Computed values

* SiH₃SiH₂SiH₂* → SiH₂SiH₂* + SiH₃* on Si-terminated tetragonal WSi₂(112): harmonic transition-state theory on rev-vdW-DF2 (remark: this method missed its lab check on barriers) log10 of the rate constant of the forward reaction in s⁻¹ at 200 °C 5.2, log10 of the rate constant of the forward reaction in s⁻¹ at 300 °C 6.5, log10 of the rate constant of the forward reaction in s⁻¹ at 400 °C 7.4, log10(k_rev/s⁻¹) at 300 °C, per site at unit coverages -1.8
* reaction Ru(MeCp)2* + O* → Ru(MeCp)* + cyclo[C(CH3)(O)CHCHCHCH]* on Ru(0001): harmonic transition-state theory on r2SCAN+rVV10//rev-vdW-DF2 (remark: the same calculation in rev-vdW-DF2 missed its lab check on barriers; only an estimate, as no saddle converged) base-10 logarithm of the per-site forward rate constant in s⁻¹ at 200 °C and unit coverages 1.3, base-10 logarithm of the per-site forward rate constant in s⁻¹ at 300 °C and unit coverages 3.4, base-10 logarithm of the per-site forward rate constant in s⁻¹ at 400 °C and unit coverages 4.8, log10(k_rev/s⁻¹) at 300 °C, per site at unit coverages -4.0
* reaction Mo((CH3)3CN)2(N(CH3)2)2* → Mo((CH3)3CN)2(CH3NCH2)(N(CH3)2)* + H* on Mo(110) precovered with 9.1 O per nm², 1.75 nm² cell: harmonic transition-state theory on RPBE//rev-vdW-DF2 (remark: the layer rearranges into a higher form than its reference, and a lower one may exist; the barrier may be too high, as the path starts above the reactants' lowest state; may be too fast, as any rise to the separated fragments isn't counted; the reactant is unbound in this method, so this means little) log10 of the rate constant of the forward reaction in s⁻¹ at 200 °C 9.3, log10 of the rate constant of the forward reaction in s⁻¹ at 300 °C 9.9, log10 of the rate constant of the forward reaction in s⁻¹ at 400 °C 10.4
* loss of one O atom from adsorbed CO₂ to the Ir(111) surface, leaving CO* and O*: harmonic transition-state theory on rev-vdW-DF2 (remark: this method missed its lab check on barriers) log10 of the rate constant of the forward reaction in s⁻¹ at 200 °C 5.9, log10 of the rate constant of the forward reaction in s⁻¹ at 300 °C 6.7, log10 of the rate constant of the forward reaction in s⁻¹ at 400 °C 7.3, log10(k_rev/s⁻¹) at 300 °C, per site at unit coverages 1.5, base-10 logarithm of the reactive sticking coefficient at 300 °C -5.8
* formation of Co(acac)* and CH₃C(O)CHC(CH₂)O* from the adsorbed acetylacetonato complex Co(CH₃C(O)CHC(CH₂)O)(acac) on Co(0001), acac: acetylacetonate: harmonic transition-state theory on optB88-vdW//rev-vdW-DF2 (remark: the same calculation in rev-vdW-DF2 missed its lab check on barriers; no saddle, and the path may rise further) log10 of the rate constant of the forward reaction in s⁻¹ at 200 °C 5.0, log10 of the rate constant of the forward reaction in s⁻¹ at 300 °C 6.5, log10 of the rate constant of the forward reaction in s⁻¹ at 400 °C 7.5, log10(k_rev/s⁻¹) at 300 °C, per site at unit coverages 10.0
* the reaction CH3NCCH2* → CH3NC* + CH2* on Si-terminated MnP-type RhSi(011) (axes b < a < c): harmonic transition-state theory on r2SCAN+rVV10//rev-vdW-DF2 (remark: the same calculation in rev-vdW-DF2 missed its lab check on barriers) log10 of the rate constant of the forward reaction in s⁻¹ at 200 °C -2.3, log10 of the rate constant of the forward reaction in s⁻¹ at 300 °C 0.4, log10 of the rate constant of the forward reaction in s⁻¹ at 400 °C 2.3, log10(k_rev/s⁻¹) at 300 °C, per site at unit coverages 8.5, base-10 logarithm of the reactive sticking coefficient at 300 °C 0.0
* the reaction TiF2* + H* → TiF* + HF* on Si-terminated C54-TiSi2(111): harmonic transition-state theory on r2SCAN+rVV10//rev-vdW-DF2 (remark: the same calculation in rev-vdW-DF2 missed its lab check on barriers; the saddle is only one stage's, and another may be higher; DFT didn't follow the whole path) base-10 logarithm of the per-site forward rate constant in s⁻¹ at 200 °C and unit coverages -1.5, base-10 logarithm of the per-site forward rate constant in s⁻¹ at 300 °C and unit coverages 1.0, base-10 logarithm of the per-site forward rate constant in s⁻¹ at 400 °C and unit coverages 2.8, log10(k_rev/s⁻¹) at 300 °C, per site at unit coverages 11.9
* decomposition of adsorbed CHCCH to adsorbed CHC and CH over Ni/Si-terminated NiSi(111) with 10.4 preadsorbed silicon atoms per square nanometer, 1.16 nm² cell: harmonic transition-state theory on rev-vdW-DF2 (remark: this method missed its lab check on clean surfaces' barriers; the surface itself rearranges) log10 of the rate constant of the forward reaction in s⁻¹ at 200 °C -9.6, log10 of the rate constant of the forward reaction in s⁻¹ at 300 °C -5.5, log10 of the rate constant of the forward reaction in s⁻¹ at 400 °C -2.6, log10(k_rev/s⁻¹) at 300 °C, per site at unit coverages -6.9
* reaction Al(CH3CH(CH2)CH3)2(CH3)* → Al(CH3CH(CH2)CH3)2* + CH3* on Al-terminated γ-TiAl(110): harmonic transition-state theory on rev-vdW-DF2 (remark: this method missed its lab check on barriers) log10 of the rate constant of the forward reaction in s⁻¹ at 200 °C 12.5, log10 of the rate constant of the forward reaction in s⁻¹ at 300 °C 12.6, log10 of the rate constant of the forward reaction in s⁻¹ at 400 °C 12.6, log10(k_rev/s⁻¹) at 300 °C, per site at unit coverages 9.9, base-10 logarithm of the reactive sticking coefficient at 300 °C 0.0
* reaction Rh(acac)3* → Rh(CH3C(O)CHC(CH2)O)(acac)2* + H* on Rh(111) precovered with 15.9 Si per nm², 1.57 nm² cell, acac: acetylacetonate: harmonic transition-state theory on RPBE//rev-vdW-DF2 (remark: the reactant is unbound in this method, so this means little) log10 of the rate constant of the forward reaction in s⁻¹ at 200 °C -12.5, log10 of the rate constant of the forward reaction in s⁻¹ at 300 °C -8.4, log10 of the rate constant of the forward reaction in s⁻¹ at 400 °C -5.4
* the reaction SiHCH3* → SiCH3* + H* on Si-terminated tetragonal MoSi2(112): harmonic transition-state theory on RPBE//rev-vdW-DF2 log10 of the rate constant of the forward reaction in s⁻¹ at 200 °C 7.0, log10 of the rate constant of the forward reaction in s⁻¹ at 300 °C 8.0, log10 of the rate constant of the forward reaction in s⁻¹ at 400 °C 8.8
* reaction Ni(CH2CHCH2)(Cp)* → Ni(CH2CHCH)(Cp)* + H* on Al/Ni-terminated NiAl(110): harmonic transition-state theory on r2SCAN+rVV10//rev-vdW-DF2 (remark: the same calculation in rev-vdW-DF2 missed its lab check on barriers) log10 of the rate constant of the forward reaction in s⁻¹ at 200 °C 4.4, log10 of the rate constant of the forward reaction in s⁻¹ at 300 °C 5.7, log10 of the rate constant of the forward reaction in s⁻¹ at 400 °C 6.7, log10(k_rev/s⁻¹) at 300 °C, per site at unit coverages -4.8, base-10 logarithm of the reactive sticking coefficient at 300 °C -5.5
* AlH(CH₃)₂F(ads) → AlH(CH₃)₂(ads) + F(ads) on Al-terminated Al₃Ti(110): harmonic transition-state theory on RPBE//rev-vdW-DF2 log10 of the rate constant of the forward reaction in s⁻¹ at 200 °C 4.8, log10 of the rate constant of the forward reaction in s⁻¹ at 300 °C 6.1, log10 of the rate constant of the forward reaction in s⁻¹ at 400 °C 7.0, log10(k_rev/s⁻¹) at 300 °C, per site at unit coverages 11.4
* SiClI₂* dissociation to SiI₂* + Cl* on Ni-terminated δ-Ni₂Si(100) (cell axes ordered b < a < c): harmonic transition-state theory on r2SCAN+rVV10//rev-vdW-DF2 (remark: the same calculation in rev-vdW-DF2 missed its lab check on barriers; a bond is so stretched that an adsorbate may be little more than its pieces; the barrier may be far too high, as the path may not begin at the reactant's lowest pose) log10 of the rate constant of the forward reaction in s⁻¹ at 200 °C 6.0, log10 of the rate constant of the forward reaction in s⁻¹ at 300 °C 7.2, log10 of the rate constant of the forward reaction in s⁻¹ at 400 °C 8.0, log10(k_rev/s⁻¹) at 300 °C, per site at unit coverages 5.5
* loss of one Si atom from adsorbed SiCHCH₂ to the Cu(111) surface, leaving CH₂CH* and Si*: harmonic transition-state theory on optB88-vdW//rev-vdW-DF2 (remark: the same calculation in rev-vdW-DF2 missed its lab check on barriers; the saddle has no imaginary mode on a rigid slab) log10 of the rate constant of the forward reaction in s⁻¹ at 200 °C 1.8, log10 of the rate constant of the forward reaction in s⁻¹ at 300 °C 3.5, log10 of the rate constant of the forward reaction in s⁻¹ at 400 °C 4.7, log10(k_rev/s⁻¹) at 300 °C, per site at unit coverages 12.3
* Ru(CO)₃* → Ru(CO)₂* + CO* on Al-terminated RuAl(100): harmonic transition-state theory on r2SCAN+rVV10//rev-vdW-DF2 (remark: the same calculation in rev-vdW-DF2 missed its lab check on barriers) log10 of the rate constant of the forward reaction in s⁻¹ at 200 °C -6.0, log10 of the rate constant of the forward reaction in s⁻¹ at 300 °C -2.8, log10 of the rate constant of the forward reaction in s⁻¹ at 400 °C -0.5, log10(k_rev/s⁻¹) at 300 °C, per site at unit coverages 6.5